formula; symmetry; system; theory; remark; result
V2AlC (vanadium aluminum carbide); P63/mmc, no. 194; W interstitial migration; r2SCAN; a structure wasn't relaxed in its final electronic state; "magnetic moment of W (in the lowest state) 0 μB; relaxation volume (in the lowest state) 17.6 Å³; shortest W-Al distance (in the lowest state) 2.57 Å; shortest W-V distance (in the lowest state) 2.72 Å"
Ag; Fm-3m; W migration by the vacancy mechanism, on Ag's site, paired with a vacancy of Ag; RPBE on r²SCAN geometries; -; magnetic moment of W (at the transition state) 2.84 μB
TaB2 (tantalum diboride); P6/mmm, no. 191; additional atom of tungsten, B-site kick-out, with the displaced B kept in the cell; r2SCAN; -; "magnetic moment of W 0 μB; relaxation volume 29.2 Å³; shortest W-B distance 2.02 Å"
Ru2Al3; I4/mmm, no. 139; vacancy-mediated W diffusion, substituting for Ru, as a complex with a vacant Ru site; r2SCAN; -; "magnetic moment of W (at the transition state) 0 μB; relaxation volume (at the transition state) 9.3 Å³; shortest W-Al distance (at the transition state) 2.61 Å; shortest W-Ru distance (at the transition state) 2.68 Å"